Tl5GaCl6 (No. 12)
functional: r2SCAN+rVV10
electrons per atom (filled shells, Tl 6s): 1.9
band centre from the valence band top (filled shells, Tl 6s): -3.84 eV
electrons per atom (filled shells, Tl 6p): 0.8
electrons per atom (filled shells, Ga 4s): 1.9
band centre from the valence band top (filled shells, Ga 4s): -2.86 eV
electrons per atom (filled shells, Ga 4p): 0.8

Sr6YCr(BO3)6 (No. 148)
functional: r2SCAN+U
electrons per atom (filled shells, O 2p): 5.1
band centre from the valence band top (filled shells, O 2p): -2.83 eV

Hf4FeCo3 (No. 139)
functional: r²SCAN
electrons per atom (filled shells, Hf 5d): 3.2
band centre from the Fermi level (filled shells, Hf 5d): -2.52 eV
electrons per atom (filled shells, Fe 3d): 6.9
band centre from the Fermi level (filled shells, Fe 3d): -1.63 eV
electrons per atom (filled shells, Co 3d): 7.8
band centre from the Fermi level (filled shells, Co 3d): -2.40 eV

Bi2HfF11 (No. 72)
functional: r²SCAN
electrons per atom (filled shells, F 2p): 5.6
band centre from the Fermi level (filled shells, F 2p): -2.96 eV

CoAuSn4 (No. 123)
functional: r²SCAN
electrons per atom (filled shells, Co 3d): 8.0
band centre from the Fermi level (filled shells, Co 3d): -1.66 eV
electrons per atom (filled shells, Au 5d): 9.6
band centre from the Fermi level (filled shells, Au 5d): -5.65 eV
electrons per atom (filled shells, Sn 5s): 1.5
band centre from the Fermi level (filled shells, Sn 5s): -7.53 eV

BiFe(AsO4)2 (No. 119)
functional: r2SCAN+U
electrons per atom (filled shells, As 4s): 0.5
band centre from the valence band top (filled shells, As 4s): -9.53 eV
electrons per atom (filled shells, As 4p): 1.2
band centre from the valence band top (filled shells, As 4p): -5.67 eV
electrons per atom (filled shells, O 2p): 5.0
band centre from the valence band top (filled shells, O 2p): -3.53 eV

Y2Pt3AuSi4 (No. 115)
functional: r²SCAN
electrons per atom (filled shells, Si 3p): 2.9
band centre from the Fermi level (filled shells, Si 3p): -4.26 eV

CaY4Mg5 (No. 123)
functional: r²SCAN
electrons per atom (filled shells, Y 4d): 2.5
band centre from the Fermi level (filled shells, Y 4d): -1.05 eV

BaNdSn2S6 (No. 26)
functional: r²SCAN
electrons per atom (filled shells, S 3p): 4.8
band centre from the valence band top (filled shells, S 3p): -2.40 eV

V6Rh5Pt (No. 71)
functional: r²SCAN
electrons per atom (filled shells, V 3d): 3.8
band centre from the Fermi level (filled shells, V 3d): -2.01 eV
electrons per atom (filled shells, Rh 4d): 8.2
band centre from the Fermi level (filled shells, Rh 4d): -3.22 eV
electrons per atom (filled shells, Pt 5d): 8.8
band centre from the Fermi level (filled shells, Pt 5d): -4.34 eV

TiIrSn (No. 62)
functional: r²SCAN
electrons per atom (filled shells, Ti 3d): 2.9
band centre from the Fermi level (filled shells, Ti 3d): -2.16 eV
electrons per atom (filled shells, Ir 5d): 8.1
band centre from the Fermi level (filled shells, Ir 5d): -3.35 eV
electrons per atom (filled shells, Sn 5s): 1.4
band centre from the Fermi level (filled shells, Sn 5s): -8.54 eV

Zr2Ni4AlSi3 (No. 115)
functional: r²SCAN
electrons per atom (filled shells, Zr 4d): 3.1
band centre from the Fermi level (filled shells, Zr 4d): -2.49 eV
electrons per atom (filled shells, Ni 3d): 8.9
band centre from the Fermi level (filled shells, Ni 3d): -2.53 eV
electrons per atom (filled shells, Al 3p): 2.4
band centre from the Fermi level (filled shells, Al 3p): -4.15 eV

La2ZnIn (No. 123)
functional: r²SCAN
electrons per atom (filled shells, La 5d): 2.4
band centre from the Fermi level (filled shells, La 5d): -1.57 eV
electrons per atom (filled shells, La 4f): 0.1
band centre from the Fermi level (filled shells, La 4f): -0.91 eV
electrons per atom (filled shells, Zn 3d): 9.9
band centre from the Fermi level (filled shells, Zn 3d): -7.14 eV

LaY4Ag5 (No. 123)
functional: r²SCAN
electrons per atom (filled shells, Ag 4d): 9.7
band centre from the Fermi level (filled shells, Ag 4d): -5.19 eV

LaYCoCu (No. 38)
functional: r²SCAN
electrons per atom (filled shells, Co 3d): 7.8
band centre from the Fermi level (filled shells, Co 3d): -1.79 eV
electrons per atom (filled shells, Cu 3d): 9.7
band centre from the Fermi level (filled shells, Cu 3d): -3.32 eV

RaFe2(PO4)2 (No. 2)
functional: r2SCAN+U
electrons per atom (filled shells, Fe 3d): 6.2
band centre from the valence band top (filled shells, Fe 3d): -3.78 eV
electrons per atom (filled shells, P 3p): 1.1
band centre from the valence band top (filled shells, P 3p): -6.91 eV
electrons per atom (filled shells, O 2p): 5.1
band centre from the valence band top (filled shells, O 2p): -4.71 eV

Ac(OH)2Br (P21/m)
functional: r²SCAN
electrons per atom (filled shells, H 1s): 0.3
band centre from the valence band top (filled shells, H 1s): -5.17 eV
electrons per atom (filled shells, Br 4p): 5.4
band centre from the valence band top (filled shells, Br 4p): -1.08 eV

C7H6N4O2 (No. 14)
functional: r2SCAN+rVV10
electrons per atom (filled shells, C 2p): 2.4
band centre from the valence band top (filled shells, C 2p): -5.66 eV
electrons per atom (filled shells, H 1s): 0.6
band centre from the valence band top (filled shells, H 1s): -5.62 eV
electrons per atom (filled shells, O 2p): 4.6
band centre from the valence band top (filled shells, O 2p): -3.22 eV

CuSnAs2 (Pmn21)
functional: r²SCAN
electrons per atom (filled shells, Cu 3d): 9.7
band centre from the Fermi level (filled shells, Cu 3d): -2.98 eV
electrons per atom (filled shells, Sn 5s): 1.4
band centre from the Fermi level (filled shells, Sn 5s): -7.80 eV
electrons per atom (filled shells, Sn 5p): 2.2
electrons per atom (filled shells, As 4s): 1.7

Y2Fe3Ge4 (No. 64)
functional: r²SCAN
electrons per atom (filled shells, Y 4d): 2.3
band centre from the Fermi level (filled shells, Y 4d): -2.80 eV
electrons per atom (filled shells, Fe 3d): 6.7
band centre from the Fermi level (filled shells, Fe 3d): -2.71 eV
electrons per atom (filled shells, Ge 4s): 1.4
band centre from the Fermi level (filled shells, Ge 4s): -8.97 eV

Nb3B2 (No. 127)
functional: r²SCAN
electrons per atom (filled shells, Nb 4d): 4.1
band centre from the Fermi level (filled shells, Nb 4d): -2.46 eV
electrons per atom (filled shells, B 2p): 2.5
band centre from the Fermi level (filled shells, B 2p): -3.31 eV

La2Ga3 (Cmcm)
functional: r²SCAN
electrons per atom (filled shells, Ga 4p): 2.2
band centre from the Fermi level (filled shells, Ga 4p): -1.95 eV

ordered Hf0.5Ti0.5Rh2Zn (No. 123)
functional: r²SCAN
electrons per atom (filled shells, Zn 3d): 10
band centre from the Fermi level (filled shells, Zn 3d): -7.33 eV

YPd2P2 (No. 129)
functional: r²SCAN
electrons per atom (filled shells, Y 4d): 2.1
band centre from the Fermi level (filled shells, Y 4d): -3.13 eV
electrons per atom (filled shells, Pd 4d): 9.1
band centre from the Fermi level (filled shells, Pd 4d): -4.29 eV
electrons per atom (filled shells, P 3p): 3.7
band centre from the Fermi level (filled shells, P 3p): -4.56 eV